DFT results

crystal & space group & system & theory & remark & ⁷³Ge A-tensor principal component with the smallest absolute value [MHz] & ⁷³Ge principal hyperfine coupling constant of intermediate magnitude [MHz] & principal ⁷³Ge HFCC of greatest magnitude [MHz] \\
\hline
C & Fd-3m & Ge on C's site next to a vacancy of C, charge -1, spin 1/2, about C2h symmetry, nucleus: Ge with 6 C at 2.00 to 2.02 Å, part of the defect, 2.02 Å from the atom with the most spin & HSE & the isotropic part lacks core polarization & 48.9 & 51.2 & 52.8 \\
monoclinic ZrO2 & P21/c & C on O's site next to Ge on Zr's site, charge -1, spin 1/2, on the O site with 4 Zr at a mean 2.21 Å, about C1 symmetry, nucleus: Ge with 3 O at 1.81 to 1.87 Å and 1 C at 1.91 Å, part of the defect, 1.91 Å from the atom with the most spin & HSE & this charge is never the stable one; the isotropic part lacks core polarization & 29.7 & 31.3 & 32.3 \\